[LDA] ordered In0.5Ga0.5S in P-6m2: calculated direct band gap = 0.906 eV
[HSE06@PBE] Rb2HgF4 in I4/mmm, at 1 GPa: calculated direct band gap = 5.315 eV